Simulation summary

Calculations on Fr3PdF5 (P4/mbm) with r²SCAN yield an Eg (r2SCAN, no SOC) of 2.76 eV.
With r²SCAN, we obtain for Cd5ZnBr12 (C2/m) an Eg (r2SCAN, no SOC) of 3.53 eV.
With r²SCAN, we obtain for C16H28N10O10Zn (P-1) an Eg (r2SCAN, no SOC) of 4.08 eV.
Calculations on AlOF (P41212) with r²SCAN yield an Eg (r2SCAN, no SOC) of 5.99 eV.
With r²SCAN, we obtain for CaCd3Br8 (R-3m) an Eg (r2SCAN, no SOC) of 3.50 eV.
With r²SCAN, we obtain for C15H6F4INO (P2_1) an Eg (r2SCAN, no SOC) of 3.05 eV.
Calculations on CsKHgCl4 (P21/m) with r²SCAN yield an Eg (r2SCAN, no SOC) of 3.31 eV.
Calculations on Ba3SeO6 (R-3) with r²SCAN yield an Eg (r2SCAN, no SOC) of 3.48 eV.
Calculations on GeOSe (P-4) with r²SCAN yield an Eg (r2SCAN, no SOC) of 2.09 eV.
With r²SCAN, we obtain for C12H10CdCl2N2O6 (P21/c) an Eg (r2SCAN, no SOC) of 3.62 eV.
Calculations on Rb2K3F5 (C2/m) with r²SCAN yield an Eg (r2SCAN, no SOC) of 6.25 eV.
With r²SCAN, we obtain for AlSbO3 (R-3) an Eg (r2SCAN, no SOC) of 3.17 eV.